With PBEsol on r2SCAN geometries, we obtain for Cr in solid solution in dinickel silicide (No. 62) (element-rich limits at μi = μi(pure element) or where a vacancy formation energy reaches zero, other compounds neglected) (remark: the same calculation in r2SCAN missed its lab check) a Q (V_Ni mechanism, equilibrium, Ni-rich, from the most stable site) of 3.14 eV and an activation energy for Ni-vacancy-mediated diffusion at equilibrium under Si-rich conditions, referenced to the most stable site of 1.65 eV.